r²SCAN predicts that an In atom (with a share of the trapped electrons; neighbours O at 2.09, 2.14, 2.14 and 2.47 Å; nearest metal In at 3.04 Å; 4.18 Å from the defect) at interstitial H (charge -1; as a hydroxyl; nearest metals In at 2.3 Å, In at 2.6 Å, In at 2.7 Å, In at 2.8 Å and In at 3.0 Å) in a-In2O3 (remark: not checked against measurements; a learned potential made the glass; it may ionize in a larger cell; metals trap two of the electrons, and in HSE06 such forms are almost never as stable as charge +1; includes a lasting rearrangement of the glass; without the cell's charged background, about 0.2 eV higher per unit of positive charge; with the core hole its sign may differ) has a ΔEB(In 1s, initial state) with respect to the pristine-film In average of 0.27 eV and an initial-state chemical shift of the In 1s XPS binding energy from the same atom's defect-free value of 0.21 eV. r²SCAN gives an In atom (bonded to 4 O and 1 H; to 5 O without the defect; 1.77 Å from the defect) at an O vacancy holding two H (charge 0; as two H on metals; the missing O was bonded to 2 In and 2 Zn; nearest metals Zn at 1.8 Å, In at 2.2 Å, In at 2.4 Å, Zn at 3.0 Å and Ga at 3.4 Å) in amorphous indium gallium zinc oxide with an atomic ratio of In:Ga:Zn = 1:1:2 (remark: not checked against measurements; a learned potential made the glass; with the core hole its sign may differ) a ΔEB(In 1s, initial state) with respect to the pristine-film In average of 0.43 eV and an initial-state chemical shift of the In 1s XPS binding energy from the same atom's defect-free value of 0.10 eV. r²SCAN predicts that an In atom (bonded to 6 O; 3.81 Å from the defect) at an O vacancy holding one H (charge +1; as H on metal; the missing O was bonded to 4 In; nearest metals In at 2.2 Å, In at 2.3 Å, In at 2.5 Å, In at 2.5 Å and Ga at 3.5 Å) in InGaZnO4 in a low-density amorphous state at 5.53 g/cm³ (remark: not checked against measurements; a learned potential made the glass; without the cell's charged background, about 0.2 eV higher per unit of positive charge; with the core hole its sign may differ) has a ΔEB(In 1s, initial state) with respect to the pristine-film In average of 0.28 eV and an initial-state chemical shift of the In 1s XPS binding energy from the same atom's defect-free value of 0.10 eV. r²SCAN predicts that an In atom (bonded to 5 O; 2.90 Å from the defect) at interstitial H (charge +1; as a hydroxyl; nearest metals In at 2.6 Å, In at 2.7 Å, Zn at 2.9 Å, In at 2.9 Å and In at 3.1 Å) in amorphous indium gallium zinc oxide with an atomic ratio of In:Ga:Zn = 3:1:1 (remark: not checked against measurements; a learned potential made the glass; without the cell's charged background, about 0.2 eV higher per unit of positive charge; with the core hole its sign may differ) has a ΔEB(In 1s, initial state) with respect to the pristine-film In average of 0.07 eV and an initial-state chemical shift of the In 1s XPS binding energy from the same atom's defect-free value of -0.03 eV. r²SCAN gives an In atom (neighbours O at 2.04, 2.08, 2.10 and 2.34 Å; H at 1.88 Å; nearest metal Ga at 3.14 Å; 1.88 Å from the defect) at an O vacancy holding two H (charge +2; as one H on metal and a hydroxyl; the missing O was bonded to 4 In; nearest metals In at 2.0 Å, In at 2.3 Å, In at 2.4 Å, In at 2.7 Å and In at 3.6 Å) in amorphous indium gallium zinc oxide with an atomic ratio of In:Ga:Zn = 2:1:1 (remark: not checked against measurements; a learned potential made the glass; without the cell's charged background, about 0.2 eV higher per unit of positive charge; with the core hole its sign may differ) a ΔEB(In 1s, initial state) with respect to the pristine-film In average of 0.31 eV and an initial-state chemical shift of the In 1s XPS binding energy from the same atom's defect-free value of 0.45 eV. r²SCAN gives an In atom (bonded to 6 O; 3.66 Å from the defect) at interstitial H (charge -1; as a hydroxyl; nearest metals In at 2.5 Å, In at 2.6 Å, In at 2.8 Å, In at 2.8 Å and Zn at 3.4 Å) in amorphous In-Ga-Zn oxide (In:Ga:Zn = 10:1:1) (remark: not checked against measurements; a learned potential made the glass; it may ionize in a larger cell; metals trap two of the electrons, and in HSE06 such forms are almost never as stable as charge +1; without the cell's charged background, about 0.2 eV higher per unit of positive charge; with the core hole its sign may differ) a ΔEB(In 1s, initial state) with respect to the pristine-film In average of -0.33 eV and an initial-state chemical shift of the In 1s XPS binding energy from the same atom's defect-free value of -0.30 eV. r²SCAN gives an In atom (bonded to 6 O; 3.98 Å from the defect) at interstitial H (charge +1; as a hydroxyl; nearest metals Zn at 2.3 Å, Ga at 2.5 Å, Zn at 2.5 Å, In at 2.6 Å and Zn at 2.9 Å) in amorphous indium gallium zinc oxide with an atomic ratio of In:Ga:Zn = 1:1:4 (remark: not checked against measurements; a learned potential made the glass; includes a lasting rearrangement of the glass; without the cell's charged background, about 0.2 eV higher per unit of positive charge; with the core hole its sign may differ) a ΔEB(In 1s, initial state) with respect to the pristine-film In average of -0.14 eV and an initial-state chemical shift of the In 1s XPS binding energy from the same atom's defect-free value of 0.05 eV. r²SCAN gives an In atom (neighbours O at 2.10, 2.11, 2.13, 2.16 and 2.19 Å; nearest metal Zn at 3.06 Å; 2.42 Å from the defect) at an O vacancy (charge +2; the missing O was bonded to 3 In and 1 Zn; nearest metals In at 2.4 Å, In at 2.6 Å, Zn at 2.6 Å, In at 2.7 Å and In at 3.3 Å) in amorphous In-Ga-Zn oxide (In:Ga:Zn = 4:1:1) (remark: not checked against measurements; a learned potential made the glass; without the cell's charged background, about 0.2 eV higher per unit of positive charge; with the core hole its sign may differ) a ΔEB(In 1s, initial state) with respect to the pristine-film In average of 0.70 eV and an initial-state chemical shift of the In 1s XPS binding energy from the same atom's defect-free value of 0.55 eV. r²SCAN gives an In atom (neighbours O at 2.09, 2.09, 2.12, 2.17 and 2.18 Å; nearest metal Zn at 3.21 Å) in amorphous In-Ga-Zn oxide (In:Ga:Zn = 5:1:3) (defect-free, quenched sample 1) (remark: not checked against measurements; a learned potential made the glass) a ΔEB(In 1s, initial state) with respect to the pristine-film In average of 0.10 eV. r²SCAN predicts that an In atom (bonded to 4 O; to 5 O without the defect; 3.74 Å from the defect) at an O vacancy (charge +2; the missing O was bonded to 2 In, 1 Ga and 1 Zn; nearest metals Zn at 2.0 Å, In at 2.3 Å, In at 2.4 Å, Ga at 2.5 Å and Ga at 2.7 Å) in amorphous In-Ga-Zn oxide (In:Ga:Zn = 4:2:3) (remark: not checked against measurements; a learned potential made the glass; without the cell's charged background, about 0.2 eV higher per unit of positive charge; with the core hole its sign may differ) has a ΔEB(In 1s, initial state) with respect to the pristine-film In average of 0.63 eV and an initial-state chemical shift of the In 1s XPS binding energy from the same atom's defect-free value of -0.01 eV. r²SCAN gives an In atom (neighbours O at 2.04, 2.11, 2.21 and 2.36 Å; H at 1.82 Å; nearest metal Zn at 3.10 Å; 1.82 Å from the defect) at interstitial H (charge -1; as H on metal; nearest metals In at 1.8 Å, In at 2.1 Å, In at 2.7 Å, Zn at 3.1 Å and Zn at 3.4 Å) in amorphous In-Zn mixed oxide with a molar In-to-Zn ratio of 2:1 (remark: not checked against measurements; a learned potential made the glass; usually not the lowest form at this charge; without the cell's charged background, about 0.2 eV higher per unit of positive charge; with the core hole its sign may differ) a ΔEB(In 1s, initial state) with respect to the pristine-film In average of 0.45 eV and an initial-state chemical shift of the In 1s XPS binding energy from the same atom's defect-free value of 0.03 eV. r²SCAN gives an In atom (with a share of the trapped electrons; neighbours O at 2.10, 2.29 and 2.31 Å; nearest metal In at 3.26 Å; 1.68 Å from the defect) at an O vacancy holding one H (charge -1; as H on metal; the missing O was bonded to 1 In, 1 Ga and 1 Zn; nearest metals In at 1.7 Å, In at 2.0 Å, In at 2.3 Å, Zn at 2.3 Å and Zn at 3.7 Å) in amorphous indium gallium zinc oxide with an atomic ratio of In:Ga:Zn = 5:1:6 (remark: not checked against measurements; a learned potential made the glass; the structure isn't a minimum in HSE06; metals trap two of the electrons, and in HSE06 such forms are almost never as stable as charge +1; without the cell's charged background, about 0.2 eV higher per unit of positive charge; with the core hole its sign may differ) a ΔEB(In 1s, initial state) with respect to the pristine-film In average of 0.45 eV and an initial-state chemical shift of the In 1s XPS binding energy from the same atom's defect-free value of 0.10 eV.